With a photodiode's simulation (drift-diffusion, with HSE06's gap and AMSET on r²SCAN's bands), we obtain for Bi4O7 (P-1, triclinic) a η × f_3dB of 0.00 GHz and a quantum efficiency at a wavelength of 580 nm of 0.00 %.
With a photodiode's simulation (drift-diffusion, with HSE06's gap and AMSET on r²SCAN's bands), we obtain for BaGeTeO6 (P-6c2, hexagonal) a η × f_3dB of 0.00 GHz and a quantum efficiency at a wavelength of 355 nm of 0.00 %.
With a photodiode's simulation (drift-diffusion, with HSE06's gap and carriers and r²SCAN+rVV10's spectrum), we obtain for BaSbSe2F (P-1) a η × f_3dB of 0.00 GHz.
With a photodiode's simulation (drift-diffusion, with HSE06's gap and carriers and r²SCAN's spectrum), we obtain for ZnCd4Se5 (R3m, rhombohedral) a η × f_3dB of 0.00 GHz and a quantum efficiency at a wavelength of 850 nm of 0.00 %.
Calculations on Ba2MgO3 (C2/c) with a photodiode's simulation (drift-diffusion, with HSE06's gap and AMSET on r²SCAN's bands) yield a η × f_3dB of 0.00 GHz and a quantum efficiency at a wavelength of 248 nm of 0.00 %.
Calculations on ScAl3N4 (Amm2) with a photodiode's simulation (drift-diffusion, with HSE06's gap and AMSET on r²SCAN's bands) yield a η × f_3dB of 0.00 GHz and a quantum efficiency at a wavelength of 670 nm of 0.00 %.
Calculations on GaMgON (Pca21, orthorhombic) with a photodiode's simulation (drift-diffusion, with HSE06's gap and AMSET on r²SCAN's bands) yield a η × f_3dB of 0.00 GHz and a quantum efficiency at a wavelength of 405 nm of 0.00 %.
With a photodiode's simulation (drift-diffusion, with HSE06's gap and AMSET on r²SCAN's bands), we obtain for MgZn2Se3 (Cc) a η × f_3dB of 0.00 GHz and a quantum efficiency at a wavelength of 580 nm of 0.00 %.
With a photodiode's simulation (drift-diffusion, with HSE06's gap and carriers and r²SCAN+rVV10's spectrum), we obtain for Cd3MgSe4 (P-43m, cubic) a η × f_3dB of 0.00 GHz and a quantum efficiency at a wavelength of 850 nm of 0.00 %.
Calculations on KSb2Se4 (P-1) with a photodiode's simulation (drift-diffusion, with HSE06's gap and carriers and r²SCAN+rVV10's spectrum) yield a η × f_3dB of 0.00 GHz and a quantum efficiency at a wavelength of 940 nm of 0.00 %.
Calculations on CaAl2O4 (P21/m) with a photodiode's simulation (drift-diffusion, with HSE06's gap and AMSET on r²SCAN's bands) yield a η × f_3dB of 0.00 GHz and a quantum efficiency at a wavelength of 193 nm of 0.00 %.
Calculations on CuPbTlAs2S5 (P-1, triclinic) with a photodiode's simulation (drift-diffusion, with HSE06's gap and AMSET on r²SCAN's bands) yield a η × f_3dB of 0.00 GHz.
Calculations on orpiment (As2S3) (P21/c) with a photodiode's simulation (drift-diffusion, with HSE06's gap and AMSET on r²SCAN's bands) yield a η × f_3dB of 0.00 GHz and a quantum efficiency at a wavelength of 670 nm of 0.00 %.
With a photodiode's simulation (drift-diffusion, with HSE06's gap and AMSET on r²SCAN's bands), we obtain for X2-Y2SiO5 (C2/c, monoclinic) a η × f_3dB of 0.00 GHz and a quantum efficiency at a wavelength of 193 nm of 0.00 %.
Calculations on pseudowollastonite-type SrGeO3 (C2/c, monoclinic) with a photodiode's simulation (drift-diffusion, with HSE06's gap and AMSET on r²SCAN's bands) yield a η × f_3dB of 0.00 GHz and a quantum efficiency at a wavelength of 266 nm of 0.00 %.
With a photodiode's simulation (drift-diffusion, with HSE06's gap and AMSET on r²SCAN's bands), we obtain for MoZn3N4 (Pmn21, orthorhombic) a η × f_3dB of 0.00 GHz and a quantum efficiency at a wavelength of 355 nm of 0.00 %.
With a photodiode's simulation (drift-diffusion, with HSE06's gap and carriers and r²SCAN's spectrum), we obtain for CuZn2GaTe4 (I-42m) a η × f_3dB of 0.00 GHz and a quantum efficiency at a wavelength of 980 nm of 0.00 %.
With a photodiode's simulation (drift-diffusion, with HSE06's gap and carriers and r²SCAN's spectrum), we obtain for Ag2CeTl2S4 (C2/m, monoclinic) a η × f_3dB of 0.00 GHz and a quantum efficiency at a wavelength of 850 nm of 0.00 %.
With a photodiode's simulation (drift-diffusion, with HSE06's gap and carriers and r²SCAN+rVV10's spectrum), we obtain for GaMgAgSe3 (Cm, monoclinic) a η × f_3dB of 0.00 GHz and a quantum efficiency at a wavelength of 980 nm of 0.00 %.
With a photodiode's simulation (drift-diffusion, with HSE06's gap and AMSET on r²SCAN's bands), we obtain for X2-Sc2SiO5 a η × f_3dB of 0.00 GHz and a quantum efficiency at a wavelength of 193 nm of 0.00 %.
With a photodiode's simulation (drift-diffusion, with HSE06's gap and AMSET on r²SCAN's bands), we obtain for wollastonite (CaSiO3) (P-1, triclinic) a η × f_3dB of 0.00 GHz and a quantum efficiency at a wavelength of 266 nm of 0.00 %.
Calculations on Bi2MgO4 (C2/m) with a photodiode's simulation (drift-diffusion, with HSE06's gap and AMSET on r²SCAN's bands) yield a η × f_3dB of 0.00 GHz and a quantum efficiency at a wavelength of 355 nm of 0.00 %.
With a photodiode's simulation (drift-diffusion, with HSE06's gap and carriers and r²SCAN's spectrum), we obtain for In2ZnGeN4 (I-42m, tetragonal) a η × f_3dB of 0.00 GHz and a quantum efficiency at a wavelength of 980 nm of 0.00 %.
Calculations on AgAsS2 (R-3, rhombohedral) with a photodiode's simulation (drift-diffusion, with HSE06's gap and AMSET on r²SCAN's bands) yield a η × f_3dB of 0.00 GHz and a quantum efficiency at a wavelength of 670 nm of 0.00 %.
With a photodiode's simulation (drift-diffusion, with HSE06's gap and AMSET on r²SCAN's bands), we obtain for wurtzite ZnS (P63mc) a η × f_3dB of 0.00 GHz.
With a photodiode's simulation (drift-diffusion, with HSE06's gap and AMSET on r²SCAN's bands), we obtain for cubic perovskite PaKO3 a η × f_3dB of 0.00 GHz and a quantum efficiency at a wavelength of 266 nm of 0.00 %.
Calculations on 2H-WS2 (P63/mmc, hexagonal) with a photodiode's simulation (drift-diffusion, with HSE06's gap and carriers and r²SCAN+rVV10's spectrum) yield a η × f_3dB of 0.00 GHz and a quantum efficiency at a wavelength of 940 nm of 0.00 %.
Calculations on Zn3MgTe4 (I-42m, tetragonal) with a photodiode's simulation (drift-diffusion, with HSE06's gap and AMSET on r²SCAN's bands) yield a η × f_3dB of 0.00 GHz and a quantum efficiency at a wavelength of 630 nm of 0.00 %.
With a photodiode's simulation (drift-diffusion, with HSE06's gap and AMSET on r²SCAN's bands), we obtain for zircon-type HfSiO4 a η × f_3dB of 0.00 GHz and a quantum efficiency at a wavelength of 248 nm of 0.00 %.
Calculations on LaTlS2 (R-3m, rhombohedral) with a photodiode's simulation (drift-diffusion, with HSE06's gap and AMSET on r²SCAN's bands) yield a η × f_3dB of 0.00 GHz and a quantum efficiency at a wavelength of 530 nm of 0.00 %.
With a photodiode's simulation (drift-diffusion, with HSE06's gap and carriers and r²SCAN+rVV10's spectrum), we obtain for K2WSe4 (Pnma) a η × f_3dB of 0.00 GHz.
Calculations on quartz (SiO2) (P3221, trigonal) with a photodiode's simulation (drift-diffusion, with HSE06's gap and AMSET on r²SCAN's bands) yield a η × f_3dB of 0.00 GHz and a quantum efficiency at a wavelength of 193 nm of 0.00 %.